Simulation summary

Task: estimate the rev-vdW-DF2//r²SCAN+rVV10 result for the reaction O-H* + Si2Cl6 → O-Si(SiCl3)Cl2* + HCl at a full inhibitor layer of (dimethylamino)trimethylsilane (bound by SiMe3(NMe2) + H* → SiC3H9* + C2H7N; 0.7 per nm²) on methylated amorphous SiO2 (a model of SiOCH), with 2.8 Si-CH3 and 1.4 OH per nm² (1.45 nm² cell) (remark: not checked against measurements; one patch of a glass that a learned potential made; the slab may have a lower form).
Answer: transition-state level, with the zero of energy at the separated reactants 0.92 eV, activation energy from the adsorbed state 1.39 eV, ETS(inhibited) − ETS(uninhibited), each at its best site 0.58 eV, reaction energy with the products still adsorbed, referenced to the separated reactants -0.22 eV and overall reaction energy, separated reactants to separated products 0.10 eV

Q: What does LAK on r²SCAN geometries give for an In atom (bonded to 7 O; to 6 O without the defect; 2.64 Å from the defect) at interstitial H (charge -1; as a hydroxyl; nearest metals Ga at 2.4 Å, In at 2.5 Å, In at 2.6 Å, Zn at 2.7 Å and In at 3.0 Å) in amorphous In-Ga-Zn oxide (In:Ga:Zn = 2:1:1) (remark: such values missed their lab check, which had only other elements; a learned potential made the glass; it may ionize in a larger cell; metals trap two of the electrons, and in HSE06 such forms are almost never as stable as charge +1)?
A: The ¹¹⁵In C_Q is 145 MHz.

Q: What does LDA give for Ca-doped rutile TiO2 with 2 Ca replacing Ti and 2 O vacancies per 8 formula units (lowest arrangement found, stress-free, space group Amm2, the ideal rutile cell's axes a ≤ b) (remark: not checked against measurements; the rutile cell is probably only metastable; the rutile cell is partly reconstructed; its symmetry isn't settled; undoped rutile TiO2 comes out much too soft; includes local shifts around the defects)?
A: The mean polar off-centring of titanium along the a axis is 0.006 angstrom, the average Ti polar off-centering along b is 0.006 angstrom, the polar displacement parallel to c averaged over titanium sites is 0.000 angstrom and the polarization P from ionic displacements and formal charges is 7.5 μC/cm2.

Q: What does ωB97M-V/SMD//B3LYP-D4 give for the second transition state (TS2) on the pathway in which OH⁻ attacks GeH2(SiH3)-SiH3 (a cluster representing SiGe) in water and breaks its Ge–Si bond (3 further explicit waters, etchant at 1 mol/L, direct path with no adduct; at this point: H transfer)?
A: The IAO charge on the central Ge atom is 0.63 e and the IAO charge on the leaving Si is 0.03 e.

Q: What does rev-vdW-DF2 give for CNH2* dissociation to CNH* + H* at the (111) surface of iridium (remark: this method missed its lab check)?
A: The forward activation barrier from the adsorbed reactant is 1.38 eV.

Q: What does LAK on r²SCAN geometries give for an In atom (bonded to 6 O at 2.10 to 2.46 Å) in amorphous InGaZnO_x (In/Ga/Zn molar ratio 10/1/1) (non-defective cell, melt-quench realization 1) (remark: such values missed their lab check, which had only other elements; a learned potential made the glass; the sign means little, as η is near 1)?
A: The ¹¹⁵In C_Q is 186 MHz.

Task: estimate the PBEsol (partly with r²SCAN force constants) + T-matrix and Boltzmann transport result for Cu at the C position (Cu_C) in 4H-SiC (4H phase, Cu displaced from the quasi-cubic C site on relaxation, +3 charge state, without phonon-electron scattering, isotropic average) (remark: the same calculation in r2SCAN missed its lab check on dopants that give free carriers; the defect's scattering is probably a little low; may not be converged in the phonon mesh; from a small supercell, whose images affect the defect strongly).
Answer: phonon thermal conductivity at room temperature and a defect density of 1 × 10¹⁷ cm⁻³ 422 W m⁻¹ K⁻¹, lattice component of the thermal conductivity at room temperature with 1 × 10¹⁸ defects per cm³ 400 W m⁻¹ K⁻¹, lattice thermal conductivity at room temperature for a defect concentration of 1 × 10¹⁹ cm⁻³ 303 W m⁻¹ K⁻¹ and κL at room temperature with 1 × 10²⁰ defects/cm³ 134 W m⁻¹ K⁻¹

Q: What does r2SCAN give for an H atom (neighbours Ga at 1.59 Å (which has 3 O), Zn at 1.91 Å (3 O); nearest O at 2.64 and 2.73 Å) at an O vacancy holding one H (charge -1; as H on metal; the missing O was bonded to 2 In, 1 Ga and 1 Zn; nearest metals Zn at 1.8 Å, Ga at 1.9 Å, In at 2.0 Å, In at 2.6 Å and In at 3.8 Å) in InGaZnO4 in a low-density amorphous state at 5.24 g/cm³ (remark: such values missed their lab check, which had only other elements; a learned potential made the glass; it may ionize in a larger cell; metals trap two of the electrons, and in HSE06 such forms are almost never as stable as charge +1)?
A: The ²H quadrupolar coupling constant (C_Q) is 0.082 MHz and the EFG tensor asymmetry is 0.04.

Q: What does scalar-relativistic PBE0 give for a free pair of neutral zirconium and lead atoms (lowest state found, E(AB) − E(A) − E(B)) (remark: not checked against measurements; lacks spin-orbit coupling, which matters here)?
A: The pair potential V(r) at r = 1.8 Å is 11.03 eV, the pair potential V(r) at r = 2 Å is 3.845 eV, the pair potential V(r) at r = 2.2 Å is 0.311 eV, the pair potential V(r) at r = 2.4 Å is -1.175 eV and the pair potential V(r) at r = 2.6 Å is -1.934 eV.

Task: estimate the HSE06 result for missing O atom with 2 H atoms added, near the boundary of amorphous Al2O3 on amorphous InGaZn4O7 (a-Al2O3 side of interface 1, d = 1.9 Å) (remark: one site in one model; one charge is only metastable; this method missed its lab check).
Answer: ε(+2/0) − E_VBM, a-InGaZn4O7 3.34 eV

Task: estimate the HSE06 result for a vacancy–B defect pair (V_Si–B_Ge) in zinc-blende SiGe (space group F-43m, cubic) (an ordered alloy, charge -1, spin 1, about C3v symmetry, nucleus: Ge with 4 Si at 2.40 to 2.42 Å, 4.09 Å from the atom with the most spin, mean of 6 alike) (remark: the ground state is unsure).
Answer: local spin population from Voronoi analysis 0.032 electrons, PAW-sphere s spin population of the atom 0.003 electrons, atomic p spin population ρp (PAW sphere) 0.017 electrons and d-orbital spin population in the atom's PAW sphere 0.001 electrons

Q: What does HSE06 on r²SCAN geometries give for an O atom (neighbours Zn at 1.95 Å (which has 3 O), Zn at 1.98 Å (4 O), Zn at 1.99 Å (4 O), In at 2.24 Å (6 O); 3.02 Å from the defect) at an O vacancy (charge +1; the missing O was bonded to 1 In and 2 Zn; nearest metals Zn at 1.6 Å, Zn at 1.7 Å, Zn at 2.7 Å, In at 3.0 Å and In at 3.1 Å) in amorphous In-Ga-Zn oxide (In:Ga:Zn = 1:1:4) (remark: not checked against measurements; a learned potential made the glass; it may ionize in a larger cell; this form is never the stable one in HSE06)?
A: The isotropic ¹⁷O hyperfine constant a_iso is -77.1 MHz, the ¹⁷O HFC tensor principal value of least magnitude is -65.7 MHz, the intermediate-magnitude ¹⁷O A-tensor principal component is -65.8 MHz and the largest-magnitude principal value of the ¹⁷O hyperfine tensor is -99.7 MHz.